Computed values

NaLi2BiCl6 (space group #146) by TASK → calculated bandgap energy 5.3 eV
TiSn3S6Te2 (space group #156) by rVV10 → density of electronic states g(E) within roughly 0.4 eV on either side of the Fermi level 0.335 states/eV per atom
La4Au2Zn3Ag3 (space group #42) by DFT-PBEsol → average volume per atom 23 A^3/atom
B5N2P2As (space group R3m) by PET-OMat-S (machine-learned potential) → Voigt–Reuss–Hill shear modulus 134.3 GPa, VRH-averaged elastic modulus E 323.1 GPa, elastic constant C11 316.5 GPa, elastic constant C12 112.7 GPa, elastic constant C13 71.68 GPa, elastic constant C33 506.7 GPa
TiO2 (space group #31), at the lattice parameters of HfO2 by DFT-PBEsol → average nearest-neighbor distance ⟨dNN⟩ 1.911 angstrom, average distance from the Ti site to its 7 nearest neighbors 2.175 angstrom
RbAgTl2BrCl3 (space group Pm), on the lattice of RbKTl2BrCl3 by RS-DDH → calculated min. direct gap 4.758 eV
Cu3Ge (space group #221) by DFT-HSE06 → density of electronic states g(E) within roughly 0.2 eV on either side of the Fermi level 0.234 states/eV per atom, Fermi velocity averaged over the Fermi surface 13.12 10⁵ m/s
V5Cu (space group #65) by MACE-MPA-0 (machine-learned potential) (remark: without LO-TO splitting) → highest-frequency Γ mode without LO–TO splitting 203 cm-1
Rb2LaBiS4 (space group #10) by DFT-PBEsol → effective mass of electrons 0.40 mₑ
LiTaF6 (space group #225) by DFT-r2SCAN → average volume per atom 15 A^3/atom
SnHg2Cd2S5 (space group Imm2) by rev-vdW-DF2 → average volume per atom 28 A^3/atom
Zn4SSe2Te (space group #115) by GAM → lowest ω_opt(Γ) (< 0 if imaginary) 54.48 cm-1
CuZnAs (space group Cmcm) by r2SCAN+rVV10 → density of electronic states g(E) within roughly 0.2 eV on either side of the Fermi level 0.325 states/eV per atom
RuIr3 (space group #65) by DFT (LDA) → density of electronic states g(E) within roughly 0.2 eV on either side of the Fermi level 0.907 states/eV per atom, Fermi velocity averaged over the Fermi surface 6.490 10⁵ m/s
Nb2Ni4Al3Ge3 (space group I4/mmm) by MS-B86bl → average volume per atom 13 A^3/atom
B2NP (space group #115), external pressure of 4 GPa by r2SCAN-L → average volume per atom 8 A^3/atom
ZrInSn2 (space group #123) by DFT-PBEsol → compression modulus 81 GPa
AgAlSe2 (space group P3m1), -1.5% uniaxial strain along [1-100] by DFT-r2SCAN (remark: without LO-TO splitting) → highest-frequency Γ mode without LO–TO splitting 367 cm-1
BaSrLuAsO6 (space group #216) by BLYP → compression modulus 132 GPa
Rh5Sn3 (space group Cmmm) by DFT-PBEsol → density of electronic states g(E) within roughly 0.2 eV on either side of the Fermi level 0.552 states/eV per atom, Voigt–Reuss–Hill shear modulus 83.99 GPa, VRH-averaged elastic modulus E 220.9 GPa, isotropic Poisson ratio (VRH) 0.315, longitudinal wave velocity of the polycrystalline aggregate 5.205 km s⁻¹, isotropic aggregate VS 2.705 km s⁻¹
MgMnNi2C (space group #123) by DFT-PBEsol (remark: not the ground state) → isotropic aggregate VS 3.855 km s⁻¹, elastic Debye temperature θD 576.9 K
Sr2TiSnO6 (space group #87) by DFT-r2SCAN → formation energy from the elements -3.0 eV/atom
In2GaSbAs2 (space group I-4m2) by PET-MAD-S 1.6 (machine-learned potential) → compression modulus 53 GPa
CaC2N2Se2 (space group #15), under uniaxial strain of +3.6% in the [010] direction by r2SCAN0 → calculated min. direct gap 5.156 eV